SnBiSbO<sub>6</sub> (space group #163), tungsten-on-antimony substitution, under the most favorable growth conditions for the defect by r2SCAN with HSE06 band edges (remark: further charges may be stable) -> formation energy with Fermi level in mid gap 0.49 eV
VInO<sub>4</sub>-V, chlorine-on-oxygen substitution, at (0.25, 0.12, 0.61), Wyckoff 4g, synthesis conditions most conducive to this defect by r2SCAN with HSE06 band edges (remark: further charges may be stable) -> formation energy with Fermi level in mid gap 0.82 eV